Sb2Se3 [Pnma, no. 62], nanosheet, 1 layer; PBE0@PBE; computed E_gap: 2.0 eV [experiment: bulk Sb2Se3 (orthorhombic, Pnma): band gap 1.2 eV]
Cd2HgZn2S5 [R3m, no. 160]; HSE03; computed E_gap: 1.5 eV
antifluorite Rb2Se (111) surface [Fm-3m, no. 225], 18.4 Å film; HSE06@PBE; computed E_gap: 2.6 eV
B20 MnSi [P213], (001) surface, 6.8 Å film; PW91; computed E_gap: 0.0 eV [experiment: bulk MnSi (P213): band gap 0 eV (a metal, no gap)]
NiAg (110) surface [Pm-3m, no. 221], 4.2 Å film; GGA-PBE; computed E_gap: 0.0 eV
SnSi3 [R3m]; HSE06@PBE; computed E_gap: 0.7 eV
Al2NP [P3m1], (11-20) surface, 5.2 Å film; r2SCAN+rVV10; computed E_gap: 1.8 eV
Pb3SeTe2 [I4/mmm], (110) surface, 12.7 Å film; LAK; computed E_gap: 1.4 eV
Mg2Zn [C2/c, no. 15]; WC; computed E_gap: 0.0 eV
NaLiSn4As4 [P2/m, no. 10]; GGA-PBE; computed E_gap: 0.0 eV
SrLa [P-6m2], (11-20) surface, 7.7 Å film; optB88-vdW; computed E_gap: 0.0 eV
WMoTe4 [Pmmn, no. 59], nanosheet, 1 layer; HSE; computed E_gap: 1.6 eV
Pb3S2Se (110) surface [I4/mmm, no. 139], 6.0 Å film; LDA; computed E_gap: 1.3 eV
Li4Ga2AlInO8 [C2, no. 5]; HSE; computed E_gap: 4.4 eV
Sn8Se7S [Cm, no. 8]; HSE; computed E_gap: 1.0 eV
Sn2CSi9 [P3, no. 143]; HSE06@PBE; computed E_gap: 0.6 eV